Crystal, Case, Theory, Bi-S distance [Å]
gaseous Bi(SH)⁺, "doublet, cation of: (sulfanyl)bismuth", ωB97X-D3(BJ), 2.364